[HSE] Ba₂SrSb₂ [No. 14]: computed least direct gap = 1.85 eV
[r²SCAN] Cu₂GaAlS₄ [No. 82]: computed least direct gap = 1.71 eV
[HSE] Bi₂In₂Se₅ [No. 156]: computed least direct gap = 0.80 eV
[r²SCAN+U] Na5Cu3HAs4O16 [P-1]: computed least direct gap = 2.23 eV
[r²SCAN+rVV10] MgGa₂Se₂S₂ [No. 166]: computed least direct gap = 1.82 eV
[r²SCAN0] magnesium orthovanadate [No. 64]: computed least direct gap = 6.24 eV, density = 3.59 g/cm³, energy above competing phases = -27 meV/atom [expt.: optical gap = 3.85 eV (fundamental absorption boundary, optical absorption), density = 3.473 g/cm³ (orthorhombic, calculated from X-ray cell)]
[HSE] M-type lutetium tantalate: computed least direct gap = 5.91 eV, density = 9.78 g/cm³, energy above competing phases = 8 meV/atom [expt.: LuTaO4 (phase not stated): density = 9.75 g/cm³]
[HSE] Cu₂Ga₂TeSe₃ [No. 5]: computed least direct gap = 1.31 eV, computed band gap with spin-orbit coupling = 1.21 eV, density = 5.58 g/cm³, energy above competing phases = 14 meV/atom
[HSE06+D3] Mg₂TeSe [No. 160]: computed least direct gap = 2.75 eV, density = 3.73 g/cm³, energy above competing phases = 104 meV/atom
[HSE] monoclinic indium niobate: computed least direct gap = 4.94 eV, computed band gap with spin-orbit coupling = 4.81 eV
[HSE06+D3] In₂SnTe [No. 122]: computed least direct gap = 0.54 eV, density = 5.70 g/cm³, energy above competing phases = 60 meV/atom
[HSE] CdSnSbP [No. 9]: computed least direct gap = 0.54 eV, density = 5.35 g/cm³, energy above competing phases = 23 meV/atom